{"formula": "ZnGa3ON3", "sg": "Pmn21", "case": "(100) surface", "xc": "r2SCAN", "specific surface energy [J/m^2]": 1.77}
{"formula": "Nb₅Se₈", "sg": "C2/m", "xc": "r2SCAN+rVV10", "ρ_calc [g cm⁻³]": 6.73, "energy relative to the most stable decomposition products [meV/atom]": 36, "cohesive energy [eV per atom]": 5.28, "density of states at the Fermi level [per eV per atom]": 0.28}
{"formula": "Rb₅O₂F", "sg": "Cmcm", "case": "(100) surface plane", "xc": "r2SCAN", "specific surface energy [J/m^2]": 0.15}
{"formula": "BaAuSi", "sg": "P2₁3", "case": "(520) surface plane", "xc": "r2SCAN", "specific surface energy [J/m^2]": 0.72}
{"formula": "Cu₆MnTaSe₈", "sg": "F4̄3m", "xc": "r2SCAN", "magnetization M [μB per atom]": 0.00}
{"formula": "Ti₃AlO", "sg": "Cmcm", "xc": "r2SCAN", "ρ_calc [g cm⁻³]": 4.49, "energy relative to the most stable decomposition products [meV/atom]": 59, "cohesive energy [eV per atom]": 5.42, "density of states at the Fermi level [per eV per atom]": 0.73}
{"formula": "Y₂SnTe", "sg": "R3̄m", "xc": "the Boltzmann equation for a metal (on r2SCAN's electron-phonon coupling, with PBEsol's spin-orbit correction)", "electron mean free path λ at room temperature (r2SCAN, with any SOC correction) [nm]": 19.8, "r2SCAN electron-phonon resistivity at room temperature, SOC-corrected where applicable [micro-ohm cm]": 35.99, "ρ(300 K) for 8 nm × 8 nm wire (r2SCAN, SOC-corrected where applicable) [micro-ohm cm]": 112.4, "τ_Drude(300 K) [fs]": 34.0, "ρ_max/ρ_min over directions (r2SCAN, SOC-corrected where applicable)": 1.16, "electrical resistivity due to phonon scattering at room temperature in the direction of highest conductivity (r²SCAN plus any spin-orbit coupling correction) [micro-ohm cm]": 34.31}
{"formula": "Bi₂MgSnO₆", "sg": "P2₁/c", "xc": "r2SCAN+rVV10", "bulk modulus B0 [GPa]": 151}
{"formula": "In2Se2S", "sg": "I41md", "xc": "r2SCAN", "ρ_calc [g cm⁻³]": 4.09, "energy relative to the most stable decomposition products [meV/atom]": 53, "cohesive energy [eV per atom]": 3.23}
{"formula": "Ca₃Nd₂Ge₄", "sg": "P2₁/c", "xc": "r2SCAN", "enthalpy of formation [eV per atom]": -0.86}
{"formula": "YNi2Ga5", "sg": "Immm", "xc": "r2SCAN, quasi-harmonic to first order", "average linear CTE at room temperature (r2SCAN) [ppm/K]": 14.48, "mean αL (r²SCAN, 300–1000 K) [ppm/K]": 15.1, "r2SCAN Grüneisen parameter γ at room temperature": 1.84, "αV BT (300 K, r²SCAN) [MPa/K]": 4.55}
{"formula": "CaPr₂Sn₂", "sg": "P4/mbm", "case": "(110) surface plane", "xc": "r2SCAN", "specific surface energy [J/m^2]": 1.04}
{"formula": "Cd3Se2S", "sg": "Cc", "xc": "AMSET without the carriers' screening of phonons (r2SCAN's bands fitted to HSE06's, with spin-orbit coupling)", "relative contribution of polar optical phonons to electron scattering in the pure crystal at room temperature [%]": 94, "n-type power factor anisotropy at room temperature (AMSET, best-axis peak over worst-axis value at the same doping)": 1.0, "AMSET-calculated best-axis power factor (PF) at room temperature, maximized over electron concentration [μW/(cm K²)]": 2.5, "n-type electrical conductivity from AMSET at a carrier density of 10¹⁹ cm⁻³ and T = 300 K [S/cm]": 299, "μe (n = 10¹⁹ cm⁻³, 300 K, AMSET) [cm2/V·s]": 187}
{"formula": "NaGaO2", "sg": "Pna21", "xc": "derived from AMSET without the carriers' screening of phonons (r2SCAN's bands fitted to HSE06's, with spin-orbit coupling), and from the phonons' Boltzmann equation (r2SCAN+rVV10)", "ZT_max (n-type, T = 600 K, κph scaled from 300 K)": 0.0219}
{"formula": "Sn5SbTe4", "sg": "I4/mmm", "xc": "PBEsol", "resistivity of a square wire of width 8 nm at room temperature [micro-ohm cm]": 94.7}
{"formula": "Ge3Si13", "sg": "P1", "case": "(101) surface", "xc": "r2SCAN", "remark": "may be polar", "specific surface energy [J/m^2]": 1.56}